Calculated properties

ωB97X-D3(BJ) gives gaseous SeF5 (name: selenium pentafluoride) a length of the shortest bond between central Se and ligand F of 1.675 Å, a maximum Se–F distance (central atom to ligand) of 1.743 Å, a smallest F–Se–F valence angle of 90 degrees and a widest angle at selenium between two Se–F bonds of 178 degrees.
ωB97X-D3(BJ) predicts that gaseous SeF4 (name: selenium tetrafluoride) has a length of the shortest bond between central Se and ligand F of 1.692 Å, a maximum Se–F distance (central atom to ligand) of 1.775 Å, a smallest F–Se–F valence angle of 86 degrees and a widest angle at selenium between two Se–F bonds of 168 degrees.